Computed values

[hybrid DFT (HSE06)] wurtzite AlN, interstitial Ca diffusion, q=+2 (remark: this method missed its lab check): migration barrier in the (0 0 1) plane = 0.74 eV
[DFT (r2SCAN)] HoV6Sn6 in P6/mmm, (0001) surface, ending in 2 Sn over Sn: work function = 4.67 eV
[r2SCAN+rVV10] yttrium bismuth selenide (Y6Bi5Se) in C2/m, (0 1 0) surface plane, outermost layer Y2Bi2, subsurface Y2BiSe: displacement of surface yttrium atoms away from the middle of the slab = -0.28 Å, displacement of surface bismuth atoms away from the middle of the slab = 0.23 Å
[DFT (r2SCAN)] SrCu4As2 in R-3m, (10-11) surface, ending in Cu over As: surface energy γ = 0.80 J m⁻²
[r2SCAN with HSE06 band edges] Ca2LaNbO6 in Pc, La vacancy, in the growth that favours it most: defect formation energy with EF halfway between the VBM and CBM = 0.87 eV
[DFT (r2SCAN)] titanium aluminum carbide (Ti8AlC4) in I4/m, dilute limit of Co doping (remark: it replaces Al; with a chemical potential of -0.95 eV for the replaced atom): ΔH_sol (elemental solute reference) = 0.44 eV
[DFT (r2SCAN)] Y0.375La0.625VO4 in I4_1/amd, random substitutional alloy: mixing enthalpy = 10.1 meV per atom, interaction parameter Ω = 0.258 eV per shared site, mass per unit volume = 4.49 g cm⁻³, unit-cell volume increase over the Vegard value = 0.1 %
[DFT (r2SCAN)] α-AgSbS2 in C2/c, (3 1 -2) surface plane, outermost layer 3 S, subsurface S, from the bulk band edges: ionisation energy = 5.61 eV
[DFT (r2SCAN)] sodium selenide (Na2Se3) in Pnma: shortest Se–Se distance = 2.42 Å, minimum sodium–selenium bond distance d_min = 2.97 Å
[r2SCAN with HSE06 band edges] arsenopyrite-type RuSbTe in P2_1/c, O substituting for Te (remark: further charges may be stable): unpaired electron number in the q = +2 state = 0.00, unpaired electron number in the q = +1 state = 1, unpaired electron number in the q = 0 state = 0.00, unpaired electron number in the q = -2 state = 0.00
[DFT (r2SCAN)] Sr3Zn3In intermetallic in Cmcm, (1 0 0) surface plane, outermost layer Sr3Zn3In, subsurface Sr3Zn3In: displacement of surface zinc atoms away from the middle of the slab = -0.16 Å, displacement of surface indium atoms away from the middle of the slab = -0.09 Å
[r2SCAN+rVV10] WS1.727Te0.273 in R3m, random alloy: ΔHf = -0.78 eV atom⁻¹
[r2SCAN+rVV10] ordered Hg0.5Cd0.5Te in P3m1, self-trapped hole polaron (remark: no self-trapped carrier was found): trapping energy = 0.00 eV
[r2SCAN with HSE06 band edges] ordered Ga0.75Al0.25P in I-42m, P-on-Ga antisite, site 2a at 0 0 0: FWHM at 300 K of the luminescence from electron capture by a centre of charge +2 = 0.32 eV
[r2SCAN with HSE06 band edges] lanthanum bismuth oxide (LaBiO4) in C2/c, interstitial H atom (remark: further charges may be stable): charge-state transition level (+/−) referenced to the VBM = 2.27 eV, charge-state transition level (+/−) under the CBM = 0.19 eV
[DFT (r2SCAN)] Ca0.25Ba0.75MoO4 in I4_1/a, random substitutional alloy: ΔHf = -2.74 eV atom⁻¹
[r2SCAN with HSE06 band edges] barium gallium fluoride (BaGaF5) in P2_12_12_1, S substituting for F, site 4a at 0.02 0.86 0.0 (remark: further charges may be stable): charge-state transition level (3+/+) referenced to the VBM = 2.65 eV, charge-state transition level (3+/+) under the CBM = 5.89 eV, charge-state transition level (+/0) referenced to the VBM = 3.47 eV, charge-state transition level (+/0) under the CBM = 5.07 eV, charge-state transition level (0/−) referenced to the VBM = 4.29 eV, charge-state transition level (0/−) under the CBM = 4.25 eV
[DFT (r2SCAN)] Cu2C3S3 in P-1, (100) surface, ending in half a plane of Cu over S: surface energy γ = 0.29 J m⁻²
[hybrid DFT (HSE06)] brannerite-type ZnV2O6, (1 0 0) surface plane, outermost layer a half layer of Zn, subsurface O, from the bulk band edges: EA = 4.59 eV
[DFT (r2SCAN)] strontium manganese copper germanide (SrMnCuGe2) in I-4m2, (1 0 1) surface plane, outermost layer a half layer of Sr, subsurface Mn: work function = 2.80 eV
[r2SCAN+rVV10] barium manganese sulfide (Ba2MnS3) in Pnma, (1 0 1) surface plane, outermost layer Ba, subsurface 2 S and BaS, from the bulk band edges: EA = 1.19 eV
[hybrid DFT (HSE06)] SrMgP3O2N5 in P2_1/c, F substituting for O, site 4e at 0.28 0.55 0.45: charge-state transition level (+/−) referenced to the VBM = 2.91 eV, charge-state transition level (+/−) under the CBM = 2.70 eV
[DFT (r2SCAN)] Co2MnSn intermetallic in Fm-3m, neutral Co vacancy, Co-rich: unrelaxed defect formation energy = 0.68 eV, ΔM_net = 0.8 μB
[DFT (r2SCAN)] RhSbP in P2_1/c, (0 1 0) surface plane, outermost layer SbP, subsurface Rh: occupied surface-state level above the bulk VBM = 0.27 eV, lowest empty surface level below the bottom of the conduction band = 0.11 eV, isotropic part of the surface stress tensor (positive for tension) = 0.2 N/m
[hybrid DFT (HSE06)] orthorhombic Ru2Ge3, (1 0 0) surface plane, outermost layer a half layer of Ge, subsurface Ge and Ru, from the bulk band edges: ionisation energy = 4.52 eV
[r2SCAN+U] SrV4O9 in P4/n, Sr and V on each other's sites, charge: 0 (remark: ends as another defect, in which an exchanged atom lies far from the site that it was given): antisite pair formation energy (nearby sites) = 2.45 eV
[hybrid DFT (HSE06)] yttrium molybdenum oxide (Y6MoO12) in R-3, (0001) surface plane, outermost layer 3 O, subsurface 3 O and 3 Y, from the bulk band edges: ionisation energy = 7.01 eV
[r2SCAN+rVV10] indium aluminum arsenide (InAl2As3) in Cc, (1 0 1) surface plane, outermost layer As, subsurface InAl2As, from the bulk band edges: ionisation energy = 5.43 eV
[DFT (r2SCAN)] CaCr(PO4)2 in C2/m, (0 0 1) surface plane, outermost layer a half layer of Ca, subsurface O: surface energy γ = 0.87 J m⁻²
[r2SCAN+rVV10 with HSE06 band edges] Ag2CdGeTe3Se in Cm, interstitial H atom (remark: further charges may be stable): charge-state transition level (+/−) referenced to the VBM = 0.56 eV, charge-state transition level (+/−) under the CBM = 0.08 eV
[r2SCAN+rVV10 with HSE06 band edges] MgZnTe2 in P-4m2, Zn on Te's site, in the growth that favours it most: defect formation energy with EF halfway between the VBM and CBM = 2.94 eV
[r2SCAN+rVV10 with HSE06 band edges] ordered Ga0.8Al0.2Sb in R3m, O substituting for Sb, site 3a at 0 0 0.85, in the growth that favours it most: formation energy at the VBM for charge state +1 = 3.93 eV, formation energy at the VBM for charge state 0 = 4.30 eV, formation energy at the VBM for charge state -1 = 4.44 eV, formation energy at the VBM for charge state -2 = 5.52 eV, formation energy at the VBM for charge state -3 = 6.64 eV